Computed values

When the S_{N}-Zr_{Al} associate in wurtzite AlN (charge +1, spin 1/2, about Cs symmetry, nucleus: Al with 3 N at 1.85 to 1.86 Å and 1 S at 2.20 Å, 3.75 Å from the atom with the most spin, mean of 2 alike) is calculated with DD-PBE0 on HSE06 geometries (remark: the isotropic part lacks core polarization), the isotropic hyperfine parameter a for ²⁷Al is 6.75 MHz and the ²⁷Al anisotropic hyperfine constant b (A∥ = a + 2b) is 0.90 MHz.